| compound | space group | functional | In 5s orbital occupancy per atom | normalized first moment of the occupied In 5s projected density of states about the VBM [eV] | In 5p orbital occupancy per atom | Ga 4s orbital occupancy per atom | normalized first moment of the occupied Ga 4s projected density of states about the VBM [eV] | Ga 4p orbital occupancy per atom |
|---|---|---|---|---|---|---|---|---|
| InGaSe3 | P61 | r2SCAN+rVV10 | 1.0 | -5.45 | 1.5 | 1.0 | -6.88 | 1.7 |